Calculated properties

Pt2Au3Ag2 (C2/m) by OFR2 (remark: doubtful: it includes the strain energy of another functional's geometry) → formation energy from the elements -0.04 eV atom⁻¹
ThCr2Si2-type LaCo2P2 (I4/mmm), (101) surface, 3.5 Å film by DFT-PBEsol → surface energy 1.57 J m⁻²
Pd2Zn5 (P4/mbm), (100) surface, 13.1 Å film by DFT-r2SCAN → mean nearest-neighbor separation 2.562 Å, film thickness (nucleus to nucleus) 12.32 Å, minimum atomic pair distance r_min 2.486 Å
Y2Pt3AlGe4 (P-4m2) by DFT-PBEsol → electronic density of states near the Fermi level (within about 0.4 eV) 0.278 states/eV per atom
Ag2GaBS4 (I-4), (100) surface, 5.5 Å film by DFT-r2SCAN → surface energy 0.56 J m⁻²
GdTaO4 (P2/c), Sn substituting for Ta, 1 in 4 by DFT-r2SCAN → energy of substitution 7.29 eV
RhTeBr, oxygen atom occupying a bromine lattice site in a sheet, 1 in 12 by DFT-HSE06 (remark: doubtful) → VBM depth below vacuum 6.14 eV
Mo2ReSnS8 (Imm2), tungsten atom occupying a molybdenum lattice site, 1 in 4 by BEEF-vdW → electronic density of states near the Fermi level (within about 0.4 eV) 0.111 states/eV per atom
ScGeTaO6(100) surface (P4_2nm), 9.3 Å film by DFT-r2SCAN → VBM depth below vacuum 8.08 eV
FeAs, (001) slab, about 9 Å thick by DFT-PBEsol (remark: not the ground state; doubtful) → lattice parameter a 3.251 Å, unit-cell edge length b 5.332 Å, mean nearest-neighbor separation 2.318 Å, vertical height h between the lowest and highest atoms 8.260 Å
Hf3CP (Cmcm) by r²SCAN+SOC (remark: doubtful: it includes the strain energy of another functional's geometry) → formation energy from the elements -1.16 eV atom⁻¹
Ta4Nb2C5 (C2/m) by DFT-HSE06 → electronic density of states near the Fermi level (within about 0.4 eV) 0.283 states/eV per atom
Ba2InO4 (I4/mmm), (001) surface, 6.6 Å film by DFT-r2SCAN → surface energy 0.57 J m⁻²
RbIn4 (I4/mmm), neutral indium vacancy (4-fold site), 25-atom cell by DFT-r2SCAN → electronic density of states near the Fermi level (within about 0.4 eV) 0.371 states/eV per atom
Sc2PAs (P4/mmm) by optB88-vdW → electronic density of states near the Fermi level (within about 0.4 eV) 0.132 states/eV per atom
La5Si3O (P6_3/mcm), nitrogen atom occupying an oxygen lattice site, 1 in 4 by DFT-HSE06 → energy of substitution 3.02 eV